## monoclinic Mn2O8Sr3 (Cm, #8)
r2SCAN+U results
site magnetic moment (max.): 2.49 μ_B
magnetic polarization J: 0.00 T
energy of the lowest non-ferromagnetic order relative to the ferromagnetic state: -25 meV per magnetic atom